rhombohedral Pb3InS3Br (space group R3m, No. 160); r2SCAN+rVV10; volume 28.3 Å³ per atom
orthorhombic Na2ThF6 (space group Immm, No. 71); r2SCAN; computed least direct gap 7.25 eV
hexagonal HgMo3Se6 (space group P-6m2, No. 187); r2SCAN+rVV10; lowest optical vibration at Γ 12 cm⁻¹; highest vibration at Γ, with the longitudinal shift 355 cm⁻¹
monoclinic HfSb2S5 (space group C2/m, No. 12); r2SCAN+rVV10; hole mass in the heaviest direction 3.26 mₑ; holes' distance to the next band at their edge 0.22 eV; electrons' least distance to the next band, among the states near their edge 0.04 eV; holes' least distance to the next band, among the states near their edge 0.05 eV; mean hole mass within the layers 0.96 mₑ
orthorhombic LaBi3S6 (space group Pmn21, No. 31); r2SCAN, of the electrons alone, at long wavelengths; refractive index 3.246; birefringence 0.342
cubic CaMgRhH6 (space group F-43m, No. 216); r2SCAN; volume 10.7 Å³ per atom
orthorhombic KCa2ScO4 (space group Cmmm, No. 65); r2SCAN+rVV10; volume 13.5 Å³ per atom
HfNiBi (space group F-43m); LDA; formation energy -0.29 eV per atom
orthorhombic BaSr2TiO5 (space group Immm, No. 71); r2SCAN; electronic permittivity 4.30; lowest optical vibration at Γ 58 cm⁻¹; highest vibration at Γ, with the longitudinal shift 667 cm⁻¹; mean frequency of the polar vibrations 78 cm⁻¹
α-LiBO2; r2SCAN; density 2.24 g/cm³; cohesive energy 5.91 eV/atom [experimental value: density = 2.18 g/cm³]
orthorhombic ScCuBe4 (space group Cmmm, No. 65); phonons alone in r2SCAN, at 300 K; mean free path of electrons at 300 K in r2SCAN 10.3 nm
orthorhombic TcP (space group Pnma, No. 62); anisotropic Eliashberg theory in PBEsol; superconducting temperature by anisotropic Eliashberg theory 3.1 K